Computed values

L10 MnIr (P4/mmm) | DFT-r2SCAN | middle principal plasma frequency normalised by the highest: 1 | solar-weighted absorptance of a planar surface: 38 % | visible light transmittance of a film 10 nm thick: 8 % | plasmonic quality factor −ε1/ε2 at 300 nm: 0.86 | optical reflectivity at a wavelength of 300 nm: 67 % | difference in reflectivity between polarization directions at a wavelength of 300 nm: 1 points
CoTi4S8 (C2/m) | DFT-r2SCAN | middle principal plasma frequency normalised by the highest: 1 | solar-weighted absorptance of a planar surface: 62 % | visible light transmittance of a film 10 nm thick: 41 % | plasmonic quality factor −ε1/ε2 at 633 nm: 0.00 | optical reflectivity at a wavelength of 633 nm: 37 % | difference in reflectivity between polarization directions at a wavelength of 633 nm: 6 points
ThNiAl (P-62m) | DFT-r2SCAN | middle principal plasma frequency normalised by the highest: 0.61 | solar-weighted absorptance of a planar surface: 39 % | visible light transmittance of a film 200 nm thick: 0.00 % | plasmonic quality factor −ε1/ε2 at 555 nm: 0.04 | optical reflectivity at a wavelength of 555 nm: 55 % | difference in reflectivity between polarization directions at a wavelength of 555 nm: 5 points
magnesium palladium phosphide (Mg2Pd6P) (Immm) | DFT-r2SCAN | middle principal plasma frequency normalised by the highest: 0.94 | solar-weighted absorptance of a planar surface: 39 % | visible light transmittance of a film 10 nm thick: 37 % | plasmonic quality factor −ε1/ε2 at 633 nm: 0.54 | optical reflectivity at a wavelength of 633 nm: 58 % | difference in reflectivity between polarization directions at a wavelength of 633 nm: 4 points